[optB86b-vdW] BiAlO₃ (#155): hole conductivity effective mass (directional harmonic mean) = 0.965 m_0
[PBE0@PBE] HfSnO₄ (#65), +1.6% (001) biaxial strain: computed band gap E_g = 4.77 eV
[r²SCAN] TiGe (#225): DOS within ~0.2 eV of E_F = 0.252 states/eV per atom, avg. Fermi velocity v_F = 4.011 10⁵ m/s, G_VRH = 35.00 GPa, aggregate Young's modulus Y (VRH) = 95.59 GPa, C11 = 253.0 GPa, C12 = 51.22 GPa
[PBE] Fe₂SeTe (#164) (remark: doubtful): ΔE_f = 0.01 eV/atom
[PET-MAD-S 1.6 (machine-learned potential)] Cu₂GaAlTe₄ (#82): volume = 27.4 Å^3/atom
[LAK] CaMgPt₆O₈ (#200): computed band gap E_g = 0.00 eV
[PBEsol] TiSi₅N₈ (#216): hole conductivity effective mass (directional harmonic mean) = 0.828 m_0, G_VRH = 179.0 GPa, aggregate Young's modulus Y (VRH) = 444.3 GPa, C11 = 450.1 GPa, C12 = 204.2 GPa
[PBE+D3(BJ)] γ-indium monoselenide (#160), uniaxial strain ε = +0.75% along [112̄0]: lowest Γ-point phonon frequency excluding acoustic modes (imaginary reported as negative) = 38.21 cm⁻¹
[PET-MAD-S 1.6 (machine-learned potential)] KBi2 (Fd-3m), +1.2% biaxial strain in the (001) plane: volume = 36.3 Å^3/atom
[PBEsol] MgTaNbO₆ (#113): lowest Γ-point phonon frequency excluding acoustic modes (imaginary reported as negative) = -51.71 cm⁻¹, ⟨ε_∞⟩ = 5.544, direction-averaged n(0) = 2.355, Δn (n_e − n_o) = 0.099
[PBEsol] Sr₂HfZrO₆ (#25): ρ_calc = 6.428 g/cm3, average nearest-neighbor distance = 2.166 Å, lattice parameter a = 4.105 Å, lattice constant b = 8.216 Å, c-axis lattice parameter = 4.144 Å, average of the 6 shortest interatomic distances from the Zr site = 2.068 Å
[RPBE] Zn₂Cd₂HgSe₅ (#156) (remark: doubtful: the gap is so narrow that the bands may be inverted): electron band mass = 0.05 m_0
[PBE+D3(BJ)] AsPTe₃ (#12): lowest Γ-point phonon frequency excluding acoustic modes (imaginary reported as negative) = 49.59 cm⁻¹
[PBEsol] C15 ZrMn2 (Fd-3m): volume = 13.8 Å^3/atom
[PBE+D3(BJ)] BiLiOS (#129): lowest Γ-point phonon frequency excluding acoustic modes (imaginary reported as negative) = 67.38 cm⁻¹
[r2SCAN+rVV10] CsRbAu₂ (#225): volume = 35.3 Å^3/atom
[PBE] Ge₃Zn₅O₈ (#6): volume = 14.3 Å^3/atom
[BLYP] 2H-gold: C33 = 168.7 GPa, C44 = 21.44 GPa, polycrystalline Poisson's ratio ν (Hill average) = 0.412, aggregate compressional wave velocity V_P = 2.946 km s⁻¹, polycrystalline transverse sound velocity = 1.139 km s⁻¹, θ_D from elastic constants = 142.7 K [experiment: Au (fcc, Fm-3m): Poisson's ratio 0.44, Debye temperature 165 K (0 K, calorimetric); Au (phase not stated): longitudinal speed of sound 3.24 km/s (plate (bulk) velocity), transverse speed of sound 1.2 km/s (293 K, isotropic solid)]
[revPBE] Sr2HfTiO6 (Pmm2): electron band mass = 1.53 m_0
[PBEsol] HgSiBi₂ (#156), at p = 3 GPa: volume change = -6.324 %
[PET-MAD-S 1.6 (machine-learned potential)] CdHgTe₂ (#156): G_VRH = 13.82 GPa, aggregate Young's modulus Y (VRH) = 37.08 GPa, C11 = 58.86 GPa, C12 = 32.15 GPa, C13 = 24.55 GPa, C33 = 69.61 GPa
[PET-OMat-S (machine-learned potential)] barium indium tantalate (#123): lowest Γ-point phonon frequency excluding acoustic modes (imaginary reported as negative) = -159.9 cm⁻¹
[PBEsol] WMoCSi (P3m1): lowest Γ-point phonon frequency excluding acoustic modes (imaginary reported as negative) = 168.6 cm⁻¹
[GLLB-SC] CaZn₂P₂ (#164): computed minimum direct energy gap = 1.675 eV
[PBEsol] Pb4Te2SeS (Cm): average first-shell bond length around the Pb site = 3.494 Å
[PBE] scandium monotelluride (#216) (remark: doubtful: it includes the strain energy of another functional's geometry): ΔE_f = -0.77 eV/atom
[r²SCAN] Ta₃CN₂ (#12), uniaxial strain ε = +0.5% along [100]: lattice parameter a = 10.13 Å, lattice constant b = 4.371 Å, c-axis lattice parameter = 6.287 Å, ρ_calc = 14.78 g/cm3, average nearest-neighbor distance = 2.178 Å, shortest Ta–neighbor distance in the first coordination shell = 2.154 Å
[PET-MAD-S 1.6 (machine-learned potential)] HfZr6CN6 (Cm), -0.75% biaxial strain in the (100) plane: volume = 12.1 Å^3/atom
[PBEsol] rock-salt tantalum carbide, uniaxial strain ε = -1.5% along [111]: D(E_F) = 0.315 states/eV per atom, avg. Fermi velocity v_F = 9.587 10⁵ m/s, strain energy E_s = 3.267 meV/atom, uniaxial stress σ (positive in tension) = -6.583 GPa
[SevenNet-0 (machine-learned potential)] HfSi₅C₆ (#156): volume = 11.3 Å^3/atom
[LAK] BaCaTiNbO₆ (#99): computed band gap E_g = 0.00 eV
[PBE] full-Heusler NbFe2Al (Fm-3m): ΔE_f = -0.40 eV/atom